DFT results

Compound, Space group, System, Functional, E_surf [J m-2]
Ag2Cd, Immm, "(010) face, slab thickness = 8.3 Å", PET-OMat-S (machine-learned potential), 0.76